Computed values

## amorphous Hf2Si2O5N2, Cl on O's site, mean over sites
HSE06 results
remark: this method failed its lab check in oxides; a learned potential made the glass; the carrier often lies away from the defect
ε(+1/0) − E_v: 3.44 eV
E_c − ε(+1/0): 0.94 eV
ε(0/-1) − E_v: 3.01 eV
E_c − ε(0/-1): 1.37 eV
ε(+1/-1) − E_v: 3.23 eV
E_c − ε(+1/-1): 1.16 eV

## Si–N–O–H glass (30 at.% Si, 17 at.% N, 10 at.% O and 43 at.% H, density 2.040 g/cm³)
r2SCAN+rVV10 results
remark: a learned potential made the glass
average Z*(H): -0.41 e
average Z*(N): -2.30 e
average Z*(O): -1.93 e
average Z*(Si): 2.54 e